First-principles data

[DFT (r2SCAN)] tetragonal LaNiIrSnP [P4/nmm]: ħω_p = 3.30 eV, RMS Fermi velocity = 3.69 ×10⁵ m/s, product of resistivity and mean free path = 19.3 ×10⁻¹⁶ Ω m², minimum plasma energy ħω_p = 2.49 eV, maximum plasma frequency = 3.63 eV, ρλ product along the best axis = 16.7 ×10⁻¹⁶ Ω m²
[DFT (r2SCAN)] orthorhombic Mg6Pd5Pt [Cmmm]: abs. cross section per particle volume (small sphere in water, 400–700 nm) = 28 μm²/μm³, abs. cross section per particle volume (small sphere in water, 700–1350 nm) = 3.3 μm²/μm³
[DFT (r2SCAN)] orthorhombic Ni2MnS4 [Imma]: (ρλ)_max (worst transport axis) = 29.3 ×10⁻¹⁶ Ω m², degree of transport spin polarisation = 97 %
[DFT (r2SCAN)] SrMg2Ga [Cmcm]: magnitude of the Mg quadrupole coupling constant = 2.93 MHz, highest ν_NQR(Mg) = 0.872 MHz, main component V_zz of the EFG tensor at Ga = -2.08 ×10²¹ V/m², gallium electric field gradient (EFG) asymmetry parameter = 0.95, magnitude of the Ga quadrupole coupling constant = 8.62 MHz, highest ν_NQR(Ga) = 4.92 MHz
[r2SCAN+U+rVV10] monoclinic Mn(NH3)2Br2 [C2/m]: minimum N–H interatomic distance = 1.02 Å, minimum Mn–N interatomic distance = 2.18 Å, minimum H–Br interatomic distance = 2.63 Å
[DFT (r2SCAN)] monoclinic Y2NiCu [P2_1/m]: mean atoms-in-molecules (AIM) basin volume for Y = 17.3 Å³, mean atoms-in-molecules (AIM) basin volume for Ni = 24.7 Å³, mean atoms-in-molecules (AIM) basin volume for Cu = 23.7 Å³
[DFT (r2SCAN)] tetragonal UCuAsN [P4/nmm]: atomic volume = 15.4 A^3/atom
[r2SCAN+rVV10] Ba2BiFeSe5 [Pnma]: a-axis hole effective mass = 6.8 m_0, hole effective mass along b = 12 m_0, m_h* along c = 15 m_0
[r2SCAN+U] FeTi3Sb2(PO4)6 [R3]: magnetization = 0.14 T
[DFT (r2SCAN)] cubic Sr2CdWO6: calculated smallest same-k valence-to-conduction gap with SOC = 3.37 eV
[r2SCAN+U+rVV10] tetragonal Rb2WI2Cl4 [I4/mmm]: effective mass of holes in the a–b plane = 2.3 m_0, m_h* along c = 1.9 m_0
[r2SCAN+rVV10] monoclinic Ba2ZnGaN [P2_1/m]: minimum Zn–N interatomic distance = 1.92 Å, minimum Zn–Ga interatomic distance = 2.59 Å, minimum Ba–N interatomic distance = 2.70 Å
[DFT (r2SCAN)] orthorhombic In2W3O12 [Pbcn]: energy offset between the first and second valence bands = 0.00 eV
[r2SCAN+U] NiTe6O13 [R-3]: effective mass of holes in the a–b plane = 4.2 m_0, m_h* along c = 6.4 m_0
[DFT (r2SCAN)] orthorhombic K2CdPb [Cmcm]: distance to the convex hull = 0.0 meV per atom, cohesive energy E_c = 1.67 eV atom⁻¹, density = 4.26 g cm⁻³, formation energy per atom including spin-orbit coupling = -0.292 eV atom⁻¹
[hybrid DFT (HSE06)] VCrGa [P3m1]: calculated bandgap = 0.00 eV
[r2SCAN+rVV10] monoclinic Rb2U2ZrS6 [C2/m]: mean atoms-in-molecules (AIM) basin volume for Rb = 28.3 Å³, mean atoms-in-molecules (AIM) basin volume for U = 20.8 Å³, mean atoms-in-molecules (AIM) basin volume for Zr = 13.3 Å³, mean atoms-in-molecules (AIM) basin volume for S = 32.0 Å³
[r2SCAN with spin–orbit coupling] Cs2CdSnSe4 [I-42m]: r2SCAN E_g w/ SOC = 2.07 eV
[DFT (r2SCAN)] tetragonal La2PtAu3Sn4 [P-4m2]: (ρλ)_max (worst transport axis) = 30.1 ×10⁻¹⁶ Ω m²
[DFT (r2SCAN)] hexagonal CaGa4Al [P6/mmm]: ε_2^inter(3 eV) = 11, ε_2^inter(5 eV) = 5.0
[DFT (r2SCAN)] hexagonal Ga2P3O9F3 [P6_3/m]: incompressibility = 34 GPa
[r2SCAN+rVV10] C6H4F2 [P21/c]: mean atoms-in-molecules (AIM) basin volume for C = 10.3 Å³, mean atoms-in-molecules (AIM) basin volume for H = 6.1 Å³, mean atoms-in-molecules (AIM) basin volume for F = 15.8 Å³
[r2SCAN+rVV10] triclinic C13H14N2O6 [P1]: distance to the convex hull = 278 meV per atom, cohesive energy E_c = 4.88 eV atom⁻¹, density = 1.52 g cm⁻³
[DFT (r2SCAN)] Ti3V2Ga3 [Immm]: 3d orbital population per Ti atom (occupied states) = 2.9, occupied Ti 3d band center relative to the Fermi level = -1.51 eV, 3d orbital population per V atom (occupied states) = 3.9, occupied V 3d band center relative to the Fermi level = -1.24 eV, 4s orbital population per Ga atom (occupied states) = 1.2, occupied Ga 4s band center relative to the Fermi level = -6.88 eV